Computed values

[SevenNet-0 (machine-learned potential)] Cd4SnSiO8 (C2/m): G_H = 38.58 GPa, isotropic Young's modulus in the Voigt–Reuss–Hill (VRH) scheme = 105.3 GPa, frequency of the highest optical mode at Γ in the computed cell = 649.9 1/cm, formation energy referenced to the Imma phases of Cd₂SnO₄ and Cd₂SiO₄ = 15.72 meV/atom, polycrystalline Poisson's ratio ν (Hill average) = 0.364, longitudinal wave speed c_L in a polycrystal = 5.336 km/s
[MEAM (force field)] CoNiAl₂ (P2₁): G_H = 53.30 GPa, isotropic Young's modulus in the Voigt–Reuss–Hill (VRH) scheme = 142.1 GPa, polycrystalline Poisson's ratio ν (Hill average) = 0.333, longitudinal wave speed c_L in a polycrystal = 6.100 km/s, transverse elastic wave velocity in the polycrystal = 3.054 km/s, Debye temperature from elastic constants = 439.9 K